Simulation summary

formula & symmetry & case & method & remark & result \\
\hline
CuAu-ordered GaAlAs2 & P-4m2 & Fe on Ga's site, an ordered alloy, with the pure elements as reservoirs & HSE06 & a hybrid suits this metal reservoir poorly; not checked against measurements & formation energy with Fermi level in mid gap 0.97 eV; most stable charge with Fermi level in mid gap -1 e; formation energy with Fermi level at valence band top (charge 0) 1.33 eV; formation energy with Fermi level at valence band top (charge -1) 1.89 eV \\
GaInO$_4$Zn & R3m & aluminum-for-gallium substitution, with the pure elements as reservoirs & r²SCAN with HSE06 band edges & not checked against measurements & formation energy with Fermi level in mid gap -2.89 eV; most stable charge with Fermi level in mid gap 0.00 e \\
3C-CSi & F$\bar{4}$3m & bismuth-for-carbon substitution, with the pure elements as reservoirs & r²SCAN with HSE06 band edges & not converged with the cell's size; not checked against measurements & formation energy with Fermi level in mid gap 8.39 eV; most stable charge with Fermi level in mid gap 1 e \\
3R-MoS2 & R3m & interstitial Cr, with the pure elements as reservoirs & HSE06 & a lower state may be missing; a hybrid suits this metal reservoir poorly; not checked against measurements & formation energy with Fermi level in mid gap 0.80 eV; most stable charge with Fermi level in mid gap 1 e; formation energy with Fermi level at valence band top (charge +2) -0.21 eV; formation energy with Fermi level at valence band top (charge +1) 0.13 eV; formation energy with Fermi level at valence band top (charge 0) 1.40 eV \\
diamond cubic Si & Fd$\bar{3}$m & substitutional iodine impurity, with the pure elements as reservoirs & r²SCAN with HSE06 band edges & not converged with the cell's size; not checked against measurements & formation energy with Fermi level in mid gap 3.69 eV; most stable charge with Fermi level in mid gap 1 e \\
monoclinic HfO$_2$ & P2$_1$/c & sulfur-for-oxygen substitution, on the 4e site with 3 Hf + 1 O neighbours at a mean 2.19 Å, with the pure elements as reservoirs & r²SCAN with HSE06 band edges & not checked against measurements & formation energy with Fermi level in mid gap 5.21 eV; most stable charge with Fermi level in mid gap 0.00 e \\
bixbyite In$_2$O$_3$ & - & germanium-for-indium substitution, on the 8a site with 6 O neighbours at a mean 2.18 Å, with the pure elements as reservoirs & HSE06 & not checked against measurements & formation energy with Fermi level in mid gap -0.91 eV; most stable charge with Fermi level in mid gap 1 e; formation energy with Fermi level at valence band top (charge +1) -2.21 eV \\
monoclinic O$_2$Zr & P2$_1$/c & lanthanum-for-zirconium substitution, with the pure elements as reservoirs & HSE06 & a hybrid suits this metal reservoir poorly; not checked against measurements & formation energy with Fermi level in mid gap 2.15 eV; most stable charge with Fermi level in mid gap -1 e; formation energy with Fermi level at valence band top (charge +1) 2.86 eV; formation energy with Fermi level at valence band top (charge -1) 4.79 eV \\
ferroelectric LiNbO3 & R3c & interstitial Ru, with the pure elements as reservoirs & rev-vdW-DF2 with HSE06 band edges & a lower state may be missing; an unsure finite-size correction; the guest may have taken a host atom's site; not checked against measurements & formation energy with Fermi level in mid gap 0.76 eV; most stable charge with Fermi level in mid gap 4 e \\
As$_2$Se$_3$ & C2/m & zinc interstitial, with the pure elements as reservoirs & rev-vdW-DF2 with HSE06 band edges & a lower state may be missing; not checked against measurements & formation energy with Fermi level in mid gap -0.04 eV; most stable charge with Fermi level in mid gap 0.00 e \\
tetragonal perovskite BaO$_3$Ti & - & ruthenium-for-barium substitution, with the pure elements as reservoirs & rev-vdW-DF2 with HSE06 band edges & the perfect host is probably unstable at 0 K; not checked against measurements & formation energy with Fermi level in mid gap 7.58 eV; most stable charge with Fermi level in mid gap 2 e \\
O$_4$SiZr & I4$_1$/amd & antimony-for-zirconium substitution, with the pure elements as reservoirs & r²SCAN with HSE06 band edges & not checked against measurements & formation energy with Fermi level in mid gap 8.88 eV; most stable charge with Fermi level in mid gap -1 e \\
HfZrO4 & P-1 & Gd on Zr's site, an ordered alloy, with the pure elements as reservoirs & r²SCAN with HSE06 band edges & the guest's 4f shell is frozen; not checked against measurements & formation energy with Fermi level in mid gap 1.28 eV; most stable charge with Fermi level in mid gap -1 e \\
alpha-Ga2O3 & R-3c & interstitial As, with the pure elements as reservoirs & r²SCAN with HSE06 band edges & a lower state may be missing; an unsure finite-size correction; not checked against measurements & formation energy with Fermi level in mid gap 3.15 eV; most stable charge with Fermi level in mid gap 3 e \\
ζ-Nb$_2$O$_5$ & - & silicon-for-niobium substitution, with the pure elements as reservoirs & r²SCAN with HSE06 band edges & not checked against measurements & formation energy with Fermi level in mid gap 3.01 eV; most stable charge with Fermi level in mid gap -1 e \\
rutile TiO2 & P42/mnm & C on Ti's site, with the pure elements as reservoirs & rev-vdW-DF2 with HSE06 band edges & not checked against measurements & formation energy with Fermi level in mid gap 6.61 eV; most stable charge with Fermi level in mid gap 0.00 e \\